First-principles data

With LDA, we obtain for Cs2KRbTe4Se2 (Cm) (remark: doubtful: it includes the strain energy of another functional's geometry) an E_mix (ref. Cs₂KRbTe₆ and Cs₂KRbSe₆, both Cm) of 59.77 meV/atom.

Calculations on Cs₂KRbTeSe₅ (Cm) with HSE yield an E_mix (ref. Cs₂KRbTe₆ and Cs₂KRbSe₆, both Cm) of -23.42 meV/atom.